Computed values

r2SCAN meta-GGA predicts that Ba_Ga in zinc-blende gallium monophosphide has a dNN(Ba–P) at q = +1 of 2.85 Å, an off-center distance of the Ba dopant, charge state +1 of 1.12 Å, a dNN(Ba–P) at q = 0 of 2.82 Å, an off-center distance of the Ba dopant, charge state 0 of 0.98 Å, a dNN(Ba–P) at q = -1 of 2.88 Å and an off-center distance of the Ba dopant, charge state -1 of 0.95 Å.